{"compound": "w-AlN", "system": "Sc_Al–Hf_Al, charge +1, atom: Sc with 5 N at 2.02 to 2.81 Å, part of the defect", "method": "PBEsol ΔSCF on r2SCAN geometries", "remark": "such values missed their lab check, which had only other elements", "Sc 2p core-level binding energy shift relative to substitutional Sc on the Al site in charge state 0 [eV]": 0.49}
{"compound": "wurtzite GaN", "system": "Sc_Ga–F_N, charge 0, atom: Sc with 3 N at 2.04 to 2.09 Å and 1 F at 2.05 Å, part of the defect", "method": "HSE06 ΔSCF on r2SCAN geometries", "remark": "such values missed their lab check, which had only other elements", "Sc 2p core-level binding energy shift relative to substitutional Sc on the Ga site in charge state 0 [eV]": 0.08}